Bi2Mg4O9 in P-3c1; r2SCAN; lattice contribution to the thermal conductivity along a at room temperature (Boltzmann transport, r2SCAN functional) 7.50 W/m-K; component of the lattice thermal conductivity tensor along b at room temperature (DFT-r2SCAN, BTE) 7.50 W/m-K; r2SCAN BTE lattice thermal conductivity along c at room temperature 9.13 W/m-K; Λ<sub>50</sub> at room temperature (phonon BTE, r2SCAN) 95.7 nm; isotropic average of the lattice thermal conductivity tensor at room temperature without isotopic disorder (phonon Boltzmann equation, r2SCAN meta-GGA) 8.12 W/m-K; relative weight of four-phonon processes in the scattering of heat-conducting phonons at room temperature (r2SCAN Boltzmann transport) 2.5 %
orthorhombic Gd<sub>5</sub>O<sub>12</sub>Y<sub>3</sub> in I2<sub>1</sub>2<sub>1</sub>2<sub>1</sub>; r2SCAN (remark: without scattering by spins); lattice contribution to the thermal conductivity along a at room temperature (Boltzmann transport, r2SCAN functional) 9.87 W/m-K; component of the lattice thermal conductivity tensor along b at room temperature (DFT-r2SCAN, BTE) 9.88 W/m-K; r2SCAN BTE lattice thermal conductivity along c at room temperature 9.54 W/m-K; isotropic average of the lattice thermal conductivity tensor at room temperature without isotopic disorder (phonon Boltzmann equation, r2SCAN meta-GGA) 9.82 W/m-K; largest principal value of the r2SCAN BTE lattice thermal conductivity tensor at room temperature 9.88 W/m-K
monoclinic S<sub>2</sub>Si in P2<sub>1</sub>/c; r²SCAN+D4; lattice contribution to the thermal conductivity along a at room temperature (Boltzmann transport, r2SCAN functional) 1.42 W/m-K; component of the lattice thermal conductivity tensor along b at room temperature (DFT-r2SCAN, BTE) 4.78 W/m-K; r2SCAN BTE lattice thermal conductivity along c at room temperature 7.97 W/m-K; relative weight of four-phonon processes in the scattering of heat-conducting phonons at room temperature (r2SCAN Boltzmann transport) 11.0 %; Λ<sub>50</sub> at room temperature (phonon BTE, r2SCAN) 20.8 nm; isotropic average of the lattice thermal conductivity tensor at room temperature without isotopic disorder (phonon Boltzmann equation, r2SCAN meta-GGA) 4.69 W/m-K
rhombohedral Bi<sub>2</sub>Se<sub>3</sub> in R-3m; r²SCAN+rVV10; lattice contribution to the thermal conductivity along a at room temperature (Boltzmann transport, r2SCAN functional) 2.66 W/m-K; component of the lattice thermal conductivity tensor along b at room temperature (DFT-r2SCAN, BTE) 2.66 W/m-K; r2SCAN BTE lattice thermal conductivity along c at room temperature 0.80 W/m-K; Λ<sub>50</sub> at room temperature (phonon BTE, r2SCAN) 33.4 nm; isotropic average of the lattice thermal conductivity tensor at room temperature without isotopic disorder (phonon Boltzmann equation, r2SCAN meta-GGA) 2.04 W/m-K; relative weight of four-phonon processes in the scattering of heat-conducting phonons at room temperature (r2SCAN Boltzmann transport) 6.0 %; vs expt.: thermal conductivity = 2.5 W/(m K) (in the basal plane, 300 K), thermal conductivity = 0.024 W/(cm K) (298 K, lattice part)